Calculated properties

triclinic C<sub>9</sub>H<sub>17</sub>CoN<sub>6</sub> [P-1, #2]; r2SCAN+rVV10; formation energy -0.1 eV per atom
orthorhombic Bi<sub>2</sub>K<sub>8</sub>Te [Immm, #71]; r2SCAN+rVV10 shifted to the HSE06 gap; refractive index at long wavelengths 2.53; electronic permittivity 6.38; refractive index at 589 nm 3.00; birefringence at long wavelengths 0.020; birefringence at 589 nm 0.216; onset of direct absorption at 1 per μm 0.98 eV
tetragonal Au<sub>5</sub>HfMg<sub>4</sub> [P4/mmm, #123]; r²SCAN; resistivity times mean free path along worst axis 15.1 ×10⁻¹⁶ Ω m²; spin polarisation of current -4 %
Au4SnSb3 [Imm2]; r²SCAN; interband ε2 (0.5 eV) 157; interband ε2 (0.75 eV) 60; interband ε2 (1 eV) 35; interband ε2 (1.25 eV) 26; interband ε2 (1.5 eV) 22; interband ε2 (2 eV) 19